{"formula": "A15 Zr3Au", "xc": "r2SCAN + Boltzmann transport with electron-phonon scattering", "remark": "this method missed its lab check", "phonon-limited resistivity at 295 K [μΩ cm]": 49.1, "electron mean free path at 295 K, as ρλ over the phonon-limited resistivity [nm]": 2.79}
{"formula": "otherwise clean GaN(11-20)", "case": "reaction NH3(g) + C2H5* → NH2* + C2H6(g) (exchange with a surface group; the molecule's H atom bonds to the surface group's C atom, and the rest of the molecule stays on the surface) at a surface Ga atom, a neighbouring N bears H, 1.14 nm² cell", "xc": "HSE06-D3(BJ)//r2SCAN+rVV10", "remark": "not checked against measurements", "adsorption energy before reaction (negative if bound) [eV]": -1.46, "reaction energy (from the separated reactants to the separated products) [eV]": -0.44, "reaction energy (from the separated reactants to the adsorbed products, before desorption) [eV]": -0.87, "desorption energy of the gaseous product [eV]": 0.43}